compound & symmetry & case & method & μ(Sb) at the transition state [μ_B] & saddle-point relaxation volume [Å³] & closest Sb-Ti contact in the saddle-point configuration [Å] & closest Sb-Si contact in the saddle-point configuration [Å] \\
\hline
pentatitanium trisilicide & P6$_3$/mcm & interstitial Sb (Sb$_{\mathrm{i}}$) diffusion & r²SCAN & 0 & 27.6 & 2.44 & 2.97 \\